DFT results

Compound, Symmetry, System, Functional, Result
Nb2CoCuSn2, P3m1, "+4.5% uniaxial strain along [1-100], other dimensions held", DFT (PBEsol), density of states within about 0.2 eV of the Fermi energy 0.849 states/eV per atom; strain energy 22.42 meV per atom; applied uniaxial stress (σ > 0 for tension) 9.172 GPa
YBiIn2O6, P-3m1, -, DFT (PBE), computed band gap E_g 1.3 eV
Nb2YLaO8, "C2, no. 5", -, DFT (PBE), compression modulus 101 GPa
BiZnBa2Sb, "Ima2, no. 46", +2.4% isotropic strain within the (100) plane, DFT-LDA, hole effective mass (harmonic mean over directions) 0.189 m_e; strain energy 10.72 meV per atom; ⟨σ_∥⟩ (tension positive) 1.973 GPa